According to r²SCAN, RuAl in Pm-3m (stretched along [100], otherwise unconstrained) has a transverse strain ε_[010] under an applied tensile strain of 15% of -4.0 %, a transverse strain ε_[010] under an applied tensile strain of 16.4% of -4.4 %, a transverse strain ε_[010] under an applied tensile strain of 17.5% of -4.7 %, a transverse strain ε_[010] under an applied tensile strain of 18.1% of -5.0 %, a transverse strain ε_[010] under an applied tensile strain of 18.8% of -5.2 % and a transverse strain ε_[010] under an applied tensile strain of 20% of -5.8 %.
According to r²SCAN, PtAl<sub>2</sub> in Fm-3m (C1 (fluorite) structure, fully relaxed tensile deformation in the [110] direction) (remark: past the first instability in r2SCAN) has a lateral strain normal to both the tensile axis and [001] at 20% elongation of -3.8 %, a lateral strain normal to both the tensile axis and [001] at 21.2% elongation of -5.9 % and a lateral strain normal to both the tensile axis and [001] at 21.9% elongation of -6.6 %.
According to r²SCAN, Al in Fm-3m (uniaxial tension along [111] superimposed on a constant hydrostatic pressure of 4 GPa, other stress components relaxed, stress and strain relative to the hydrostatic state) (remark: past the first instability in r2SCAN) has a lateral strain normal to both the tensile axis and [1-10] at 17.5% elongation of -2.8 %, a lateral strain normal to both the tensile axis and [1-10] at 20% elongation of -3.0 %, a lateral strain normal to both the tensile axis and [1-10] at 22.5% elongation of -3.2 %, a lateral strain normal to both the tensile axis and [1-10] at 25% elongation of -3.4 %, a lateral strain normal to both the tensile axis and [1-10] at 27.5% elongation of -3.5 % and a lateral strain normal to both the tensile axis and [1-10] at 30% elongation of -3.7 %.
At the r²SCAN level, Al<sub>2</sub>O<sub>3</sub> in R-3c (corundum structure, uniaxial tension along [10-10], all other stress components relaxed) shows a lateral strain normal to both the tensile axis and [-12-10] at 10.8% elongation of -0.6 % and a lateral strain normal to both the tensile axis and [-12-10] at 12.5% elongation of -0.2 %.